Si2 Ti1 (Fddd), boron at an interstitial site next to a titanium vacancy, in a hole beside the vacant site, with a the shortest axis and c the longest | r2SCAN + defect scattering theory (remark: not checked against measurements; another form has nearly the same energy) | orientationally averaged specific residual resistivity (dilute limit): 35.2 μΩ cm per at.% | a-axis residual resistivity per atomic percent in the dilute limit: 34.9 μΩ cm per at.% | specific residual resistivity along the b axis (dilute limit): 32.0 μΩ cm per at.% | c-axis residual resistivity per atomic percent in the dilute limit: 38.8 μΩ cm per at.%